Computed values

- H atom loss from gaseous HN3 to form NNN, parent molecule: hydrazoic acid: CCSD(T)//ωB97X-D3(BJ) (remark: not checked against measurements) bond dissociation energy at 0 K 3.80 eV
- gas-phase dissociation PH2Me → PH2 + CH3: ωB97M-V//ωB97X-D3(BJ) (remark: not checked against measurements) bond dissociation energy at 0 K 3.06 eV
- the gas-phase dissociation Rh(iPr-amd) → Rh + iPr-amd, iPr-amd: N,N'-diisopropylacetamidinato: r²SCAN-D4//ωB97X-D3(BJ) (remark: not checked against measurements; a ground state's spin is unsure; an atom's spin-orbit lowering may be too small) bond dissociation energy at 0 K 2.98 eV
- CrO → Cr + O (gas phase): CCSD(T)//ωB97X-D3(BJ) (remark: not checked against measurements; some of this molecule's thresholds have a large triples correction) bond dissociation energy at 0 K 4.58 eV
- gas-phase dissociation WO(OMe)2 → W(OMe)2 + O: r²SCAN-D4//ωB97X-D3(BJ) (remark: not checked against measurements; a ground state's spin is unsure) bond dissociation energy at 0 K 7.82 eV
- gas-phase fragmentation of Ag(N2) into atomic silver and N2: CCSD(T)//ωB97X-D3(BJ) (remark: not checked against measurements) bond dissociation energy at 0 K 0.01 eV
- the gas-phase dissociation SnH2(CO) → SnH2 + CO: ωB97M-V//ωB97X-D3(BJ) (remark: not checked against measurements) bond dissociation energy at 0 K 0.38 eV
- GaH → Ga + H (gas phase): B2GP-PLYP-D3(BJ)//ωB97X-D3(BJ) (remark: not checked against measurements) bond dissociation energy at 0 K 2.71 eV
- Br atom loss from gaseous MoBr(CO)3 to form Mo(CO)3: r²SCAN-D4//ωB97X-D3(BJ) (remark: not checked against measurements) bond dissociation energy at 0 K 3.11 eV
- the gas-phase dissociation NS → N + S: PBE0-D3(BJ)//ωB97X-D3(BJ) (remark: not checked against measurements) bond dissociation energy at 0 K 4.81 eV
- gas-phase dissociation HNsBu2 → CH3CHNHCH(CH3)CH2CH3 + C2H5, parent molecule: di-sec-butylamine: ωB97M-V//ωB97X-D3(BJ) (remark: not checked against measurements) bond dissociation energy at 0 K 3.33 eV
- gas-phase dissociation HfCpBr → HfBr + Cp: B2GP-PLYP-D3(BJ)//ωB97X-D3(BJ) (remark: not checked against measurements; a ground state's spin is unsure; spin-contaminated) bond dissociation energy at 0 K 4.80 eV